DFT results

We ran GGA-PBEsol on Ge substituting for As in cristobalite-type BAsO4 [I-4] (1 in 5) and found that its total spin moment per cell is 1 μ_B and its largest atomic spin magnetic moment is 0.139 μ_B.
We ran RPBE+D3 on the neutral point defect V_Sb (site 2 of 2) in Al₃As₂Sb [P3m1, no. 156] (36-atom cell) (remark: doubtful: the moment doesn't fit the electron count, so bands are partly filled on this k-mesh) and found that its total spin moment per cell is 0.868 μ_B and its largest atomic spin magnetic moment is 0.063 μ_B.
When Pb substituting for Bi (5-fold site) in beta-BiI [C2/m] (1 in 12) is calculated with PBE+D3 (remark: doubtful), the total spin moment per cell is 0.499 μ_B and the largest atomic spin magnetic moment is 0.271 μ_B.
We ran GGA-PBEsol on Au substituting for Cd in CdZnSe2 [R3m] (1 in 7) (remark: doubtful) and found that its total spin moment per cell is 0.000 μ_B and its largest atomic spin magnetic moment is 0.000 μ_B.
When the point defect W_Ta in NaAgTa₂S₆ [C2/m, no. 12] (1 in 6) is calculated with GGA-PBE (remark: doubtful), the total spin moment per cell is 0.184 μ_B and the largest atomic spin magnetic moment is 0.093 μ_B.
When the point defect Sb_Te (site 3 of 4) in ordered W₀.₅Mo₀.₅SeTe [P3m1, no. 156] (1 in 12) is calculated with GGA-PBE (remark: doubtful), the total spin moment per cell is 0.369 μ_B and the largest atomic spin magnetic moment is 0.068 μ_B.
When Cd substituting for Al (site 1 of 2) in GaAlN2 [P3m1] (1 in 8) is calculated with HSEsol (remark: doubtful), the total spin moment per cell is 1 μ_B.
When P substituting for S in MnS [R-3m] (1 in 14) is calculated with GGA-PBEsol (remark: doubtful), the total spin moment per cell is 0.002 μ_B and the largest atomic spin magnetic moment is 3.862 μ_B.
We ran GGA-PBE on the neutral point defect Fᵢ in ordered Ge₀.₅Si₀.₅O₂ [Cmmm, no. 65] (24-atom cell) and found that its total spin moment per cell is 1 μ_B and its largest atomic spin magnetic moment is 0.406 μ_B.
When the point defect Ag_Si (site 2 of 3) in SiO₂ [C2, no. 5] (1 in 8) is calculated with LDA, the total spin moment per cell is 1 μ_B and the largest atomic spin magnetic moment is 0.147 μ_B.
We ran r²SCAN on the point defect Al_Si (site 1 of 2) in ordered Sn₀.₂₅Ge₀.₂₅Si₀.₅O₂ [Pm, no. 6] (25% Al) (remark: doubtful) and found that its total spin moment per cell is 0.126 μ_B and its largest atomic spin magnetic moment is 0.036 μ_B.
We ran r²SCAN on the point defect Cu_Mg in ordered Mg₀.₅Zn₀.₅O [P4̄m2, no. 115] (1 in 8) and found that its total spin moment per cell is 1 μ_B and its largest atomic spin magnetic moment is 0.659 μ_B.